Computed values

At the r²SCAN level, Ta6V8Ge3C10As3 (Pm) shows a mass density of 9.41 g/cc and an energy relative to competing phases of 64 meV atom⁻¹.